Calculations on the Σ3 (111) symmetric tilt grain boundary about the [1-10] axis in CsCl-type RuAl, with Ni substituting for Al (solute coverage 1.62 atoms/nm²) with PBEsol + Landauer transport (remark: the same calculation in r2SCAN missed its lab check on pure metals' clean boundaries; may not be converged; its magnetic state is unsure) yield a spin-resolved specific resistance (spin up) of 3.52 fΩ m² and a specific resistance of the spin-down channel of 3.52 fΩ m².